r2SCAN with a full core hole run on amorphous In-Ga oxide (In:Ga = 1:5), O atom (neighbours Ga at 1.83 Å (which has 4 O), Ga at 1.87 Å (4 O), Ga at 1.89 Å (4 O)), defect-free, quenched sample 4, 1 eV broadening, energy scale calibrated to ZnO's measured peak (remark: such values missed their lab check; a learned potential made the glass) finished: photon energy at which the O K-edge absorption cross section first reaches 0.25 Mb = 533.15 eV, O K-edge absorption centroid position in the 528–548 eV window = 539.03 eV, O K-edge XAS peak position (1st of 4 peaks) = 535.2 eV, O K-edge NEXAFS peak energy (2nd peak out of 4) = 538.6 eV, O K-edge absorption peak energy (3rd of 4 peaks) = 543.6 eV, energy of the 4th of 4 peaks in the oxygen K-edge X-ray absorption spectrum = 545.9 eV